ZrCl4 adsorbed on bare WC(0001), ending in W, coverage 1.14 per nm², intact
functional: vdW-DF2
remark: partly dissociated, with a bond stretched by over 18%; at best metastable, as a reacted form is lower in r2SCAN+rVV10
shortest Zr-W bond length between adsorbate and surface: 2.90 Å